Crystal & Symmetry & System & Functional & Remark & Work function [eV] \\
\hline
NbYN$_{2}$(0 1 0) slab & Pnma, #62 & 6.5 Å film & vdW-DF3-opt1 & - & 3.47 \\
Ir$_{2}$B$_{3}$(10$\bar{1}$0) slab & P6$_{3}$/mmc, #194 & 5.4 Å film & hybrid DFT (HSE06) & doubtful & 5.30 \\
Sc5SiS5 & C2/m & (100) surface, 11.0 Å film & r2SCAN+D3(BJ) & - & 3.71 \\
HfZr3N2 & Amm2 & (010) surface, 3.8 Å film & hybrid DFT (HSE06) & - & 3.51 \\
As$_{3}$Se$_{4}$ & R$\bar{3}$m, #166 & sheet, 2 layers & HISS & - & 4.47 \\
AlAu$_{3}$Mn$_{2}$(1 1 0) slab & P4mm, #99 & 9.5 Å film & MS-PBEl & - & 4.51 \\
ordered YGa$_{0.2}$Al$_{0.8}$(1 1 0) slab & P4/mmm, #123 & 5.0 Å film & HSE12s & - & 3.12 \\
CoNb(0 0 1) slab & Pnma, #62 & 7.5 Å film & HISS & - & 4.02 \\
ZrTeHI & R3m, #160 & sheet, 4 layers & r2SCAN+D3(BJ) & doubtful & 2.79 \\
Ru$_{2}$WTa$_{3}$ & - & (101) film, about 9 Å thick ({310} on the underlying cubic axes) & hybrid DFT (HSE06) & - & 4.28 \\
InAuMg(1 1 0) slab & F$\bar{4}$3m, #216 & 9.1 Å film & DFT-PBEsol & - & 4.15 \\
Zr2Nb & P4/nmm & (100) surface, 8.3 Å film & DFT (r2SCAN) & - & 3.24 \\
NbMo & Pm-3m & (110) surface, 13.6 Å film & DFT-PBEsol & - & 4.59 \\
Cu$_{2}$AgCa$_{2}$(0 1 0) slab & C2/c, #15 & 5.6 Å film & HSEsol & - & 3.10 \\
Pt$_{8}$Ge(1 0 0) slab & I4/mmm, #139 & 4.1 Å film & hybrid DFT (HSE06) & - & 5.08 \\
BaNiCu2 & R3m & (11-20) surface, 6.3 Å film & DFT-PBEsol & - & 3.19 \\